First-principles data

rev-vdW-DF2 run on gaseous Al(PMe3)Cl3, from the crystal with space group P21/m, 2 formula units per primitive cell finished: permanent dipole moment = 7.69 D, lowest harmonic frequency = 25 cm-1, d_avg(Al–Cl) = 2.131 Å, d_avg(Al–P) = 2.410 Å
DFT (r2SCAN) run on Hf-doped wurtzite GaN with Hf on 12.5% of cation sites and charge-compensating vacancies on 4.17% of cation sites, stress-free, one quasi-random Ga40Hf6N48 cell, single domain (remark: the same calculation in r2SCAN+rVV10 missed its lab check) finished: piezoelectric charge constant d33 = 6.2 pm/V, piezoelectric charge constant d31 = -2.2 pm/V, piezoelectric charge constant d15 = -2.8 pm/V, d33,f piezo coefficient of a clamped thin film (c-axis direction) = 4.69 pm/V
DFT (PBEsol) run on P in place of Si at the Σ3 (112)[1-10] symmetric tilt boundary of CaF2-structure CoSi2, one solute atom per 1.04 nm² (remark: not checked against measurements; the fracture surfaces are metastable) finished: Rice-Wang change in cleavage work per impurity atom (negative when embrittling), impurity at its minimum-energy site on either cleaved surface = -0.58 eV
r2SCAN+rVV10 run on α-cristobalite SiO2(101) with 4.9 F atoms per nm², etch step (*O)SiF3 + F2(g) → *OF + SiF4(g) (F2 breaking the last Si-O back bond; once the site has reacted with 2 HF), 1.63 nm² cell finished: r(O–F) for the newly formed bond, product = 1.44 Å
rev-vdW-DF2 run on CH2CH* + O* -> CH2C* + OH* on Ru (10-15) (remark: this method missed its lab check) finished: activation energy relative to the separately adsorbed reactants = 1.35 eV
PBEsol at r2SCAN's lattice run on β-gallium(III) oxide, Si on the Ga site (Si_Ga), charge +1, at a 4-fold site of Ga, Cs symmetry, local vibrational mode: the 3rd highest of 4 (remark: its lab check passed, but had no case like this; may lie within the host's longitudinal optical band) finished: harm. freq. = 833 cm-1
rev-vdW-DF2 run on reaction Mo((CH3)3CN)2Cl2(g) + CH3CH(CH3)OH(g) → Mo(s) + 2 CH3C(CH2)CH3(g) + CH3C(CH3)O(g) + H2(g) + N2(g) + 2 HCl(g) (remark: this method missed its lab check, putting depositions too far uphill) finished: ΔE_elec of reaction = 3.67 eV, Gibbs free energy of reaction at 200 °C and 1 bar partial pressure of each gas = -0.53 eV, Gibbs free energy of reaction at 300 °C and 1 bar partial pressure of each gas = -1.27 eV, Gibbs free energy of reaction at 400 °C and 1 bar partial pressure of each gas = -2.01 eV
hybrid DFT (HSE06) run on rock-salt magnesia, Ar interstitial defect (Ar_i), with the pure elements as reservoirs (remark: a lower state may be missing; the guest may have taken a host atom's site; not checked against measurements) finished: formation energy at the VBM for charge state +2 = 6.18 eV
DFT (r2SCAN) run on non-crystalline InGaZnO4, Ga atom (bonded to 6 O; 3.82 Å from the defect) at interstitial H (charge -1; as a hydroxyl; nearest metals Ga at 2.3 Å, Ga at 2.4 Å, Ga at 2.7 Å, Zn at 2.7 Å and Zn at 2.7 Å) (remark: not checked against measurements; a learned potential made the glass; the structure isn't a minimum in HSE06; it may ionize in a larger cell; metals trap two of the electrons, and in HSE06 such forms are almost never as stable as charge +1; includes a lasting rearrangement of the glass; without the cell's charged background, about 0.2 eV higher per unit of positive charge; with the core hole its sign may differ) finished: initial-state Ga 1s core-level binding energy shift relative to the Ga average in the defect-free film = 0.06 eV, defect-induced initial-state shift in the Ga 1s binding energy of the same atom = -0.09 eV
B3LYP-D4/C-PCM with no outer waters run on MoO3(C3H4O3)²⁻ ion in water solution, distorted trigonal bipyramidal, singlet, ligand bound by 1 alcohol O and 1 carboxyl O; ligand, in any protonation state: L-lactate finished: bond length from Mo to the ligand's alcohol O = 1.964 Å, Mo–O(carboxyl) bond length = 2.327 Å, bond distance between molybdenum and the oxo oxygen = 1.748 Å
DFT (r2SCAN) run on S on the W site at the (103)[010] symmetric tilt grain boundary in C11b WSi2, substituting for W on the boundary plane, one solute atom per 1.00 nm² (remark: not checked against measurements) finished: E_seg relative to a substitutional site in bulk WSi2 (negative if bound) = -0.89 eV
harmonic transition-state theory on optB88-vdW//rev-vdW-DF2 run on AlH3I* → AlH3* + I* on Cu(111) (remark: the same calculation in rev-vdW-DF2 missed its lab check on barriers; a bond is so stretched that an adsorbate may be little more than its pieces) finished: log10 of the forward rate constant in s⁻¹ at 200 °C = 11.4, log10 of the forward rate constant in s⁻¹ at 300 °C = 11.6, log10 of the forward rate constant in s⁻¹ at 400 °C = 11.8
DFT (PBEsol) run on L21 Ni2TaAl (remark: not checked against measurements; the lattice has imaginary phonons at 295 K in one or more functionals) finished: Fermi surface area (both spin channels included) = 25.5 Å⁻², vF (Fermi-surface average) = 4.10 ×10⁵ m/s, DOS at EF = 0.528 states/(eV atom)
PBE0-D3(BJ)//ωB97X-D3(BJ) run on gas-phase dissociative ionization e⁻ + ZrF4(NCMe) → ZrF3(NCMe) + F⁺ + 2 e⁻, NCMe: acetonitrile (remark: not checked against measurements) finished: thermochemical threshold Eth(0 K) = 23.98 eV
rev-vdW-DF2//r2SCAN+rVV10 run on clean, fully strained Si0.5Ge0.5(001)-2×1, lattice-matched in plane to Si (strain −2.0%), reaction Si2H6(g) → Si2H5* + H* (dissociative adsorption) at the two atoms of one dimer (bare Ge and bare Ge), 2.36 nm² cell (remark: r2SCAN+rVV10 missed its lab check on barriers; one random arrangement of the alloy) finished: activation energy from the adsorbed state = 0.64 eV, transition state energy with respect to the isolated reactants = 0.09 eV, reverse barrier = 1.58 eV, effective energy barrier (largest climb from any state to any later state on the path) = 0.64 eV
optB86b-vdW run on antiparallel bilayer of ZrS2 on H-MoTe2 in AbA CbA stacking, sites lettered from the bottom, anions in capitals, strained to a common lattice (remark: not checked against measurements; rough, as the gap is nearly or fully closed) finished: valence band maximum with respect to the top-surface vacuum level = -5.589 eV, conduction-band minimum (CBM) measured from the upper-surface vacuum level = -5.577 eV
DFT (PBEsol) run on β-Si3N4(0001) with 6.0 NH2 and 6.0 NH per nm², band of the C-C stretch of CH bonded to two C and Hf (mixed with the skeletal bend at Hf bonded to five C and three N; the lower in wavenumber of 2 such; one mode per cell) at the reacting site after the step N-H* + HfCp(NMe2)3 → N-Hf(C5H5)(NMe2)2* + HNMe2, 1.5 nm² cell (remark: not checked against measurements; the product may have lower forms) finished: IR band intensity per simulation cell (electric field along the surface normal) = 0.5 km/mol
r2SCAN+rVV10 run on Pt(110)/w-AlN(0001)/Pt(110) capacitor in short circuit, 8 cation planes thick, fcc Pt strained to fit the film, abrupt single-domain model (remark: the same calculation in HSE06 missed its lab check; an electrode reconstructed) finished: electron injection barrier at the electrode from which the polarization points away = 3.56 eV, Φn (P pointing toward the interface) = 3.41 eV, Schottky barrier for holes ΦBp (P away from the contact) = 1.36 eV, Φp (P pointing toward the interface) = 1.51 eV
DD-RSH-CAM run on ordered In0.75Al0.25As (P-43m, no. 215), Cr on the In site (Cr_In), an ordered alloy (remark: spin-orbit coupling matters here, and is left out; less sure for a partly filled d or f shell; this method missed its lab check) finished: acceptor ionization energy (-/0) = 0.27 eV, transition level ε(-/0) measured down from the CBM = 0.88 eV
DFT (r2SCAN) run on Si DB (back bonds: 2 Ge, 1 Si) near the HfO2/SiO2/Si0.75Ge0.25(001) interface (Si0.75Ge0.25 pseudomorphic to Si), 0.6 Å into the Si0.75Ge0.25 from interface 4, the lower (001) face of Si0.75Ge0.25 against SiO2, total charge 0, reaction: Si-H + H′2 → Si-H′ + HH′ (remark: one path at one site in one model; the same calculation in HSE06 missed its lab check) finished: E_rel of the initial state (ref. charge-neutral passivated site alone and free H2) = 0.31 eV, E(TS) w.r.t. isolated passivated site (q = 0) + gas-phase H2 = 3.05 eV, FS energy vs. lone neutral passivated center and H2(g) = 0.31 eV
CCSD(T)//PBE0-D3(BJ) run on gas-phase reaction Ag(iPr-amd) + H2O → Ag(OH) + HiPr-amd, iPr-amd: N,N'-diisopropylacetamidinato (remark: not checked against measurements) finished: enthalpy of reaction at 298 K = 66.6 kJ mol⁻¹
r2SCAN+rVV10 run on wurtzite AlN with Y on 33.3% of the cation sites, (0001) film at +3% biaxial strain, one quasi-random Al32Y16N48 cell finished: mean Born effective charge of aluminum at right angles to the c axis = 2.64 e, average Born effective charge of Al along the c axis = 2.76 e, mean Born effective charge of yttrium at right angles to the c axis = 3.13 e, average Born effective charge of Y along the c axis = 3.46 e, mean Born effective charge of nitrogen at right angles to the c axis = -2.80 e, average Born effective charge of N along the c axis = -2.99 e
B2GP-PLYP-D3(BJ)//ωB97X-D3(BJ) run on dissociative electron attachment to gas-phase TaClBr4 yielding TaClBr3⁻ + Br (remark: not checked against measurements) finished: thermochemical threshold Eth(0 K) = 1.14 eV
ωB97M-V run on gas-phase reaction SrCp2 + NH3 → SrCp(NH2) + CpH (remark: not checked against measurements; the saddle lies below the separated products; the barrier from the reactants' complex may be much higher) finished: single-step enthalpy barrier at 298 K from separated reactants = 96.0 kJ mol⁻¹, one-step free-energy barrier at T = 298 K and p = 1 bar, measured from the isolated reactants = 137 kJ mol⁻¹, one-step free-energy barrier at T = 500 K and p = 1 bar, measured from the isolated reactants = 166 kJ mol⁻¹, one-step free-energy barrier at T = 700 K and p = 1 bar, measured from the isolated reactants = 194 kJ mol⁻¹, single-step activation entropy from isolated reactants at T = 298 K, p = 1 bar = -138 J/(mol K)